Calculations on Ba6 S1 Se4 in #12 (+1% biaxial strain in the (100) plane) with r2SCAN yield a strain energy of 1.203 meV atom⁻¹ and a mean biaxial stress (tension positive) of 0.550 GPa.
Calculations on Be8CoIrAl2 in P-4m2 (at 1.5 GPa) with PBEsol yield a volume of 9.0 Å³/atom.